Simulation summary

compound  symmetry  method  remark  result
Nd2Pt2O7  Fd-3m  r²SCAN shifted to the HSE06 gap  4f levels left out  RI (long-wavelength limit) 2.41; high-frequency dielectric constant ε∞ 5.80; refractive index at 589 nm 2.52; Abbe number 16; lowest photon energy with direct absorption coefficient α_dir ≥ 1 μm⁻¹ 3.25 eV; computed blueshift of the absorption onset from the bandgap 0.58 eV
orthorhombic Ga2FeBa4S6F4  No. 62  r²SCAN shifted to the HSE06 gap  -  RI (long-wavelength limit) 1.97; high-frequency dielectric constant ε∞ 3.87; refractive index at 589 nm 2.01; birefringence in the long-wavelength limit 0.052; birefringence Δn at 589 nm 0.063; Abbe number 30
monoclinic C10H6N8  No. 14  r²SCAN+rVV10 shifted to the HSE06 gap  -  RI (long-wavelength limit) 1.89; high-frequency dielectric constant ε∞ 3.57; refractive index at 589 nm 1.96; birefringence in the long-wavelength limit 0.574; birefringence Δn at 589 nm 0.654; Abbe number 14
orthorhombic CdGeAsP  No. 24  r²SCAN shifted to the HSE06 gap  -  RI (long-wavelength limit) 3.37; high-frequency dielectric constant ε∞ 11.4; refractive index at 589 nm 4.24; birefringence in the long-wavelength limit 0.044; birefringence Δn at 589 nm 0.200; lowest photon energy with direct absorption coefficient α_dir ≥ 1 μm⁻¹ 1.25 eV